KAgPu₂Cl₈ (P2/m)
functional: r2SCAN+rVV10
net magnetic moment μ: 0.0 μ_B/atom

MnAu₂Zn₅ (I4/mmm)
functional: r²SCAN
net magnetic moment μ: 0.0 μ_B/atom

Al₃CrO₆ (Pc)
functional: r2SCAN+U
net magnetic moment μ: 0.0 μ_B/atom

K₂FeNp₃O₁₂ (P-1)
functional: r2SCAN+U
net magnetic moment μ: 0.4 μ_B/atom

americium(III) arsenate (I4₁/a)
functional: r²SCAN
net magnetic moment μ: 0.0 μ_B/atom

Cs₃AuF₇ (P4/mbm)
functional: r²SCAN
net magnetic moment μ: 0.1 μ_B/atom

iron thiogallate (I-42m)
functional: r²SCAN
net magnetic moment μ: 0.0 μ_B/atom

Tl3PbPu2Te6 (C2/m)
functional: r2SCAN+rVV10
net magnetic moment μ: 0.0 μ_B/atom

ZrFe₄Ni (F-43m)
functional: r²SCAN
net magnetic moment μ: 1.6 μ_B/atom

CoZn₆ (Fm-3m)
functional: r²SCAN
net magnetic moment μ: 0.2 μ_B/atom

V₁₂RhGa₃ (Pmmm)
functional: r²SCAN
net magnetic moment μ: 0.0 μ_B/atom

Mg₄MnAu₅ (P4/mmm)
functional: r²SCAN
net magnetic moment μ: 0.0 μ_B/atom

Ba₂Be₂PuO₆ (R-3m)
functional: r²SCAN
net magnetic moment μ: 0.4 μ_B/atom

EuThF6 (Cmme)
functional: r²SCAN
net magnetic moment μ: 0.9 μ_B/atom

Li₃Ce₂TiSe₆ (C2/m)
functional: r²SCAN
net magnetic moment μ: 0.0 μ_B/atom

CsCuAlF₆ (Pnma)
functional: r2SCAN+U
net magnetic moment μ: 0.0 μ_B/atom